Simulation summary

r²SCAN+rVV10 gives trigonal LiTl2IrCl6 (P-3m1) an occupied Cl 3p band centre relative to the VBM of -3.18 eV.

r2SCAN predicts that orthorhombic V2Rh3Si (Cmmm) has a vanadium 3d density of states at the Fermi energy per eV per vanadium atom of 0.81, a rhodium 4d density of states at the Fermi energy per eV per rhodium atom of 0.25 and a silicon 3p density of states at the Fermi energy per eV per silicon atom of 0.089.

r2SCAN gives cubic Tb5Mg24 (I-43m) an average net Bader charge per Tb atom of 0.84 e.

r2SCAN gives orthorhombic Sc3ZrFe (Pnma) an AFM ordering temperature (TN) of 96 K, a mean-field estimate of the ordering temperature of 121 K, an asymptotic Curie temperature of -36 K, a width of the magnon spectrum of 68 meV, a max. magnon speed of 23 km s⁻¹ and a minimum spin-wave velocity of 15 km s⁻¹.

r2SCAN predicts that La2Ni3AlSn4 (P-4m2) has an average Bader volume of La of 22.8 Å³, an average Bader volume of Ni of 17.1 Å³, an average Bader volume of Al of 12.0 Å³ and an average Bader volume of Sn of 25.3 Å³.

r²SCAN+rVV10 predicts that monoclinic RbKTl2I4 (P2/m) has a ΔEf of -1.19 eV/atom.

r2SCAN gives monoclinic Ca2PtGe2 (C2/m) a bare conduction-electron plasma energy Ep of 3.46 eV, a minimum unscreened plasma energy over polarizations of 2.00 eV, a lowest bulk plasmon energy of 13.62 eV, a fraction of incident sunlight absorbed by an opaque specimen of 52 %, a VLT (10 nm film) of 32 % and a width of the hyperbolic region of 0.06 eV.

r²SCAN shifted to the HSE06 gap predicts that monoclinic Cs2YbP2O7 (Cm) has a calculated E_onset − Eg of 0.15 eV, an optical absorption edge at 10 μm⁻¹ (direct transitions only) of 4.29 eV, an absorption coefficient at 589 nm from direct transitions of 0.00 per μm and a theoretical maximum power conversion efficiency of a 0.5 μm thick solar cell from direct absorption of 10.0 %.

r2SCAN predicts that HfZr2Al (P4/mmm) has a mean atomic volume of 20.7 Å³/atom.

r2SCAN predicts that tetragonal Y2Pt4CuSb3 (P-4m2) has a Sb 5s orbital occupancy per atom of 1.5, an occupied Sb 5s band center relative to the Fermi level of -10.80 eV, a Sb 5p orbital occupancy per atom of 3.5 and an occupied Sb 5p band center relative to the Fermi level of -4.52 eV.

r²SCAN+rVV10 gives monoclinic K2Li2ThTe4 (C2/m) an energy offset between the first and second valence bands of 0.01 eV.

r2SCAN gives hexagonal Mn6ZnP4 (P-6m2) a shortest Mn–P bond length of 2.31 Å and a shortest Zn–P bond length of 2.76 Å.

r²SCAN+U predicts that rhombohedral SrLaFe2O6 (R32) has a strontium 4d density of states at the Fermi energy per eV per strontium atom of 0.002, a lanthanum 5d density of states at the Fermi energy per eV per lanthanum atom of 0.004, a lanthanum 4f density of states at the Fermi energy per eV per lanthanum atom of 0.004, an iron 3d density of states at the Fermi energy per eV per iron atom of 0.12 and an oxygen 2p density of states at the Fermi energy per eV per oxygen atom of 0.13.

r2SCAN gives tetragonal Ti2NbSi2 (P4/mbm) a shear modulus of elasticity of 110 GPa, a Young's modulus (Y) of 270 GPa, a Poisson coefficient of 0.23, a density ρ of 5.30 g cm⁻³, a bulk modulus of 163 GPa and a universal anisotropy factor AU of 0.32.

r2SCAN predicts that tetragonal SrCrCuAs2 (I-4m2) has a principal component of the electric field gradient at the strontium site of -0.40 ×10²¹ V/m², an electric field gradient asymmetry η at the strontium nucleus of 0.00, an absolute value of the nuclear quadrupole coupling constant of strontium of 2.95 MHz, a maximum strontium nuclear quadrupole resonance (NQR) frequency of 0.492 MHz, a principal component of the electric field gradient at the chromium site of 1.97 ×10²¹ V/m² and an electric field gradient asymmetry η at the chromium nucleus of 0.00.

r2SCAN predicts that hexagonal Mg3Pt3In2 (P63/mcm) has a platinum 5d density of states at the Fermi energy per eV per platinum atom of 0.19, an indium 5s density of states at the Fermi energy per eV per indium atom of 0.096 and an indium 5p density of states at the Fermi energy per eV per indium atom of 0.37.